Simulation summary

[ωB97M-V//ωB97X-D3(BJ)] pre-reactive complex for gas-phase ligand exchange between TaF5 and SiH2Cl2 to form TaHF4 and SiHCl2F, singlet (remark: not checked against measurements): enthalpy at 298 K relative to the separated reactants = -32.1 kJ/mol
[PBEsol ΔSCF on r²SCAN+rVV10 geometries] Si(111), with one CH3 on each top Si atom, O atom (in CO2; bonded to C, and to Si of the surface) of reacted CO2 (turned into C2H3O2 (with CH3 from the slab, on Si)), coverage 0.87 per nm² (remark: other products may be lower): core-level O 1s binding energy (from the vacuum level of the adsorbate-free surface, calibrated to one measured line) = 536.63 eV
[r²SCAN+rVV10] CF2 on freestanding 1L-WSe2, coverage 0.66 per nm², intact: shortest nonbonded distance from adsorbate C to surface Se = 3.05 Å, largest change in C-F bond length on adsorption = 0.004 Å
[r²SCAN+rVV10] wurtzite-structure GaN with 33.3% of its cation sites occupied by In, (0001) film at 0% biaxial strain, one quasi-random Ga32In16N48 cell, uniform polarization reversal through the layered hexagonal structure (remark: this method missed its lab check; real films switch at far lower fields): intrinsic coercive field from the path's steepest slope (forward) = 40.9 MV/cm, intrinsic coercive field from the path's steepest slope (backward) = 41.5 MV/cm